* B1 HfN: DFT-LDA density of states within about 0.4 eV of the Fermi energy 0.296 states/eV per atom
* tetragonal IrRhAl2 (space group No. 123), 1/1 SL: r2SCAN meta-GGA density of states within about 0.4 eV of the Fermi energy 0.250 states/eV per atom, Voigt–Reuss–Hill shear modulus 113.1 GPa, Young's modulus (Voigt–Reuss–Hill average) 291.9 GPa, directionally averaged bare plasma frequency 4.503 eV, Drude plasma frequency for light polarized in the basal plane 4.530 eV, ω_p ∥ c 4.448 eV
* cubic AuAlGa (space group No. 216): DFT (PBE) density of states within about 0.4 eV of the Fermi energy 0.307 states/eV per atom, formation energy referenced to the Fm-3m phases of AuGa2 and AuAl2 16.44 meV/atom
* tetragonal LaSnPb2 (space group No. 123): DFT-LDA (remark: doubtful) density of states within about 0.4 eV of the Fermi energy 0.547 states/eV per atom